| Formula | Space group | Theory | Remark | Result | experiment |
|---|---|---|---|---|---|
| Zr3Ge | P4_2/n, tetragonal | r²SCAN | - | states at the Fermi level per eV per atom of its element (Zr 4d) 1.11; states at the Fermi level per eV per atom of its element (Ge 4s) 0.022; states at the Fermi level per eV per atom of its element (Ge 4p) 0.19 | - |
| CaCd2IrO6 | P21/c | r²SCAN | - | mean Bader charge (Ca) 1.60 e; mean Bader charge (Cd) 1.32 e; mean Bader charge (Ir) 2.31 e; mean Bader charge (O) -1.09 e | - |
| Sn3Se2S | P-3m1, trigonal | r2SCAN+rVV10 | - | permittivity at 633 nm (ε1) 18; permittivity at 633 nm (ε2) 37 | - |
| PtNi6 | C2/m, monoclinic | r²SCAN | - | net magnetic moment 0.7 μB per atom | - |
| Co3CaSi2 | P6/mmm, hexagonal | r²SCAN | - | interband ε2 (0.5 eV) 80; interband ε2 (0.75 eV) 50; interband ε2 (1 eV) 35; interband ε2 (1.25 eV) 22; interband ε2 (1.5 eV) 17; interband ε2 (2 eV) 12 | - |
| ThSe3 | P2_1/m, monoclinic | GW (G0W0 from r2SCAN) | - | calculated band gap 2.6 eV | - |
| Cd4B6O13 | I-43m, cubic | r²SCAN | - | field gradient Vzz (Cd) -8.82 ×10²¹ V/m²; field gradient's asymmetry (Cd) 0.00; field gradient Vzz (B) -0.179 ×10²¹ V/m²; field gradient's asymmetry (B) 0.00; quadrupole coupling size (B) 0.176 MHz; highest NQR line (B) 0.088 MHz | - |
| InAu2Sr5 | I4/mcm, tetragonal | r²SCAN | - | colour CIELAB (L*) 84; colour CIELAB (a*) -4; colour CIELAB (b*) 0.00; colour CIELAB (C*) 4 | - |
| Ca2SrGeN | P4/mmm, tetragonal | r²SCAN | - | electrons per atom (filled shells, Ge 4s) 1.8; band centre from the Fermi level (filled shells, Ge 4s) -7.13 eV; electrons per atom (filled shells, Ge 4p) 4.0; band centre from the Fermi level (filled shells, Ge 4p) -0.71 eV; electrons per atom (filled shells, N 2p) 4.9; band centre from the Fermi level (filled shells, N 2p) -1.22 eV | - |
| MgBr2·6H2O | C2/m, monoclinic | r2SCAN+rVV10 | - | formation energy -1.2 eV per atom | formation enthalpy = -2408 kJ/mol for MgBr2(H2O)6 (monoclinic) |
| C16H10Se4 | P2_1/c, monoclinic | r2SCAN+rVV10 shifted to the HSE06 gap | - | calculated onset above band gap 0.15 eV; onset of direct absorption at 10 per μm 2.40 eV; direct absorption at 589 nm 2.4 per μm; efficiency of an ideal solar cell 0.5 μm thick by direct absorption 20.9 % | - |
| NiTi4Hf | P4/mmm, tetragonal | r²SCAN | - | states at the Fermi level 1.05 per eV per atom | - |
| Mo2BiCsO8 | P-3, trigonal | r2SCAN shifted to the HSE06 gap with spin–orbit coupling | - | refractive index at long wavelengths 1.89; electronic permittivity 3.58; refractive index at 589 nm 1.95; birefringence at long wavelengths 0.002; birefringence at 589 nm 0.009; Abbe number 20 | - |
| Sn3Co2 | C2/c, monoclinic | r²SCAN | - | calculated band gap 0.0 eV | - |
| V6P2N | C2/m, monoclinic | r²SCAN | - | formation energy -0.9 eV per atom | - |
| PaBeBa2S5 | P2_1, monoclinic | r2SCAN+rVV10 | - | energy above hull 45 meV/atom; cohesive energy 5.39 eV/atom; density 4.79 g/cm³; formation energy with spin-orbit coupling -1.992 eV/atom | - |
| PdMnSb4 | P2/m, monoclinic | r²SCAN | metallic, and in good metals electrons carry most of the heat | bulk over shear modulus 2.22; longitudinal sound speed 3.70 km/s; transverse sound speed 1.96 km/s; mean sound speed 2.20 km/s; Debye temperature 226 K; minimum lattice thermal conductivity 0.51 W/(m K) | - |
| Ca2O2F2 | C2/m, monoclinic | r²SCAN | - | elastic constant (C44) 50.5 GPa; elastic constant (C55) 59.9 GPa; elastic constant (C66) 46.6 GPa; elastic constant (C15) -0.7 GPa; elastic constant (C25) 6.1 GPa; elastic constant (C35) 6.4 GPa | - |
| YAl | Cmcm | r²SCAN | - | mean Bader basin volume (Y) 18.9 Å³; mean Bader basin volume (Al) 32.2 Å³ | - |
| GaCaTeO5 | C2/c, monoclinic | r²SCAN | - | electrons per atom (filled shells, Te 5p) 1.4; band centre from the Fermi level (filled shells, Te 5p) -7.61 eV; electrons per atom (filled shells, O 2p) 5.0; band centre from the Fermi level (filled shells, O 2p) -4.76 eV | - |
| Zr5Ge3Si | P6_3/mcm, hexagonal | r²SCAN | - | shear modulus 88.2 GPa; Young's modulus 216 GPa; Poisson ratio 0.22; density 6.86 g/cm³; hydrostatic bulk modulus 130 GPa; universal anisotropy index 0.01 | - |
| CoTi4C2 | Cmcm, orthorhombic | r²SCAN | - | electrons per atom (filled shells, Ti 3d) 2.8; band centre from the Fermi level (filled shells, Ti 3d) -2.14 eV; electrons per atom (filled shells, Co 3d) 7.9; band centre from the Fermi level (filled shells, Co 3d) -2.04 eV; electrons per atom (filled shells, C 2p) 3.4; band centre from the Fermi level (filled shells, C 2p) -3.15 eV | - |
| BaB2TeO6 | R-3 | HSE | - | calculated least direct gap 3.83 eV; calculated band gap with spin-orbit coupling 3.73 eV; calculated least direct gap with spin-orbit coupling 3.73 eV | - |
| Ba5Ge3F | I4/mcm, tetragonal | r²SCAN | - | field gradient Vzz (F) 0.26 ×10²¹ V/m²; field gradient's asymmetry (F) 0.00 | - |
| Mg2Au8Ge | Immm | r²SCAN | - | field gradient Vzz (Mg) -1.01 ×10²¹ V/m²; field gradient's asymmetry (Mg) 0.07; quadrupole coupling size (Mg) 4.87 MHz; highest NQR line (Mg) 1.46 MHz; field gradient Vzz (Ge) 10.9 ×10²¹ V/m²; field gradient's asymmetry (Ge) 0.12 | - |
| VPd4Pt3 | Pmmn | r²SCAN | - | states at the Fermi level 1.00 per eV per atom | - |
| IrNiLaAs2 | P4/nmm, tetragonal | r²SCAN | - | permittivity at 633 nm (ε1) 0.23; permittivity at 633 nm (ε2) 9.9 | - |
| Sn5Ni6Ca3 | Immm, orthorhombic | r²SCAN | - | calculated band gap with spin-orbit coupling 0.00 eV | - |
| RhZrHf2 | P4/mmm, tetragonal | r²SCAN | - | resistivity times mean free path along worst axis 11.7 ×10⁻¹⁶ Ω m² | - |
| RbCsSiSeS2 | C2/m, monoclinic | r2SCAN+rVV10 shifted to the HSE06 gap | - | refractive index at long wavelengths 1.93; electronic permittivity 3.73; refractive index at 589 nm 1.99; birefringence at long wavelengths 0.118; birefringence at 589 nm 0.143; Abbe number 22 | - |
| PbLi2GeTe4 | Cm, monoclinic | r2SCAN+rVV10 | - | formation energy -0.5 eV per atom | - |
| Rh4TiY2P3 | P-4m2, tetragonal | r²SCAN | - | reflectance (450 nm) 48 %; reflectance (550 nm) 50 %; reflectance (633 nm) 44 %; reflectance (650 nm) 43 % | - |